Task: estimate the G0W0@ωB97X-D3(BJ)//ωB97X-D3(BJ) result for gaseous Si(O)Me2 (name: dimethyloxosilicon) (remark: not checked against measurements).
Answer: binding energy of occupied level 8 (counted from the highest, with levels of like energy grouped) 23.1 eV, binding energy of occupied level 9 (counted from the highest, with levels of like energy grouped) 23.7 eV and binding energy of occupied level 10 (counted from the highest, with levels of like energy grouped) 28.0 eV